{"compound": "LiC", "space_group": "P63/mmc", "method": "GGA-PBEsol", "Fermi velocity averaged over the Fermi surface [10⁵ m/s]": 4.543, "ΔE (vs. Immm phase) [meV atom⁻¹]": 2073}
{"compound": "NiCu", "space_group": "P-6m2", "method": "GGA-PBEsol", "Fermi velocity averaged over the Fermi surface [10⁵ m/s]": 3.468}
{"compound": "ZrMoN2", "space_group": "P-6m2", "system": "+2% biaxial strain in the (10-10) plane", "method": "DFT-LDA", "remark": "doubtful", "Fermi velocity averaged over the Fermi surface [10⁵ m/s]": 2.473}
{"compound": "B1 CeSb", "system": "+2% biaxial strain in the (001) plane, other dimensions held", "experiment": "unstrained CeSb (NaCl structure, Fm-3m): ordered moment 2.06 μB (for Ce)", "method": "GGA-PBEsol", "Fermi velocity averaged over the Fermi surface [10⁵ m/s]": 0.635, "maximum local spin moment [μB]": 0.747, "energy relative to the unstrained structure [meV atom⁻¹]": 11.76, "mean biaxial stress (tension positive) [GPa]": 2.966}
{"compound": "Ag3In", "space_group": "P-3m1", "system": "-1.2% biaxial strain in the (0001) plane", "method": "WC", "remark": "doubtful", "Fermi velocity averaged over the Fermi surface [10⁵ m/s]": 11.98}
{"compound": "MnCoAlSi", "space_group": "F-43m", "method": "optB88-vdW", "Fermi velocity averaged over the Fermi surface [10⁵ m/s]": 3.287, "VRH shear modulus G [GPa]": 110.3, "E_VRH [GPa]": 280.6, "C11 [GPa]": 343.5, "C12 [GPa]": 136.0, "C44 [GPa]": 114.9}
{"compound": "Au", "space_group": "Im-3m", "method": "r²SCAN", "Fermi velocity averaged over the Fermi surface [10⁵ m/s]": 14.64, "C11 [GPa]": 144.2, "C12 [GPa]": 154.0, "C44 [GPa]": 54.82}
{"compound": "CuAl3", "space_group": "P4/mmm, #123", "method": "GGA-PBE", "remark": "doubtful", "Fermi velocity averaged over the Fermi surface [10⁵ m/s]": 10.20}
{"compound": "ordered MnSe0.5Te0.5", "space_group": "P-6m2, #187", "method": "DFT-LDA", "Fermi velocity averaged over the Fermi surface [10⁵ m/s]": 2.801, "maximum local spin moment [μB]": 3.701}
{"compound": "4H-Ag", "system": "started as P63/mmc", "method": "AM05", "remark": "doubtful", "Fermi velocity averaged over the Fermi surface [10⁵ m/s]": 13.53}
{"compound": "L12 Pt3Zn", "space_group": "Pm-3m", "method": "GGA-PBEsol", "remark": "doubtful", "Fermi velocity averaged over the Fermi surface [10⁵ m/s]": 4.011}
{"compound": "CuGa", "space_group": "P4/mmm, #123", "method": "r²SCAN", "remark": "doubtful", "Fermi velocity averaged over the Fermi surface [10⁵ m/s]": 10.49}